{"formula": "IrCs4S4", "sg": "C2/m, #12", "case": "uniaxial strain ε = +3% along [100]", "xc": "PET-OMat-S+D3(BJ) (machine-learned potential)", "remark": "not the ground state", "volume [Å³ per atom]": 35.1}